DFT results

DFT-PBEsol predicts that a neutral Pt antisite on the Si site (site 2 of 3) in La$_2$Pt$_3$SnSi$_4$ [P-4m2] (30 atoms per supercell) has a density of states within about 0.4 eV of the Fermi level of 0.338 states/eV per atom.
DFT-PBEsol gives Ca$_3$HfTi$_2$Ir$_3$Ga$_3$ [Imm2] a shear modulus (Hill average) of 53.30 GPa, a Young's modulus (Hill average) of 141.1 GPa, a highest zone-centre vibration of the computed cell of 309.6 cm⁻¹, an energy of mixing from CaTiIrGa and CaHfIrGa in the F-43m structure of -0.168 meV/atom, a Poisson's ratio (Hill average) of 0.323 and a longitudinal speed of sound in a polycrystal of 4.558 km/s.
DFT-PBEsol gives Cu at the Co position in melilite Sr$_2$CoGe$_2$O$_7$ (substitution level 1/4) a net spin moment of the cell of 10 μB and a largest spin moment on one atom of 2.494 μB.
mBEEF gives a neutral missing Zn atom in ZnTa$_2$N$_4$ [Fd-3m] (supercell size: 28 atoms, reference: pure elements) (remark: doubtful: it includes the strain energy of another functional's geometry) a formation energy of 4.6 eV.